Calculated properties

alpha-quartz GeO2, oxygen-site sulfur (S_O), spin state with total moment 0 μB for defect charge +2 and 1 μB for defect charge +1, metastable form of the defect at charge +2; r²SCAN (remark: the same atoms are lower as another defect; one vibration describes it poorly; from an extrapolated curve; such values missed their lab check); SHR in charge state +2, from the geometry of charge state +1 47